Computed values

| Compound | Symmetry | System | Theory | Calculated minimum vertical band gap [eV] |
|---|---|---|---|---|
| SbIn₃S₄Te₂ | Cm | +1.6% uniaxial strain along [001], other dimensions held | DFT (r2SCAN) | 1.832 |
| C₁₅H₁₀O₂ | P1̄ | at 3 GPa | HSE06+D3 | 2.291 |
| Ca2WSeO8 | P2/c | +2.25% uniaxial strain along [100], other dimensions held | DFT (PBEsol) | 3.487 |
| InKSe | Cmcm | - | hybrid DFT (HSE06) | 0.719 |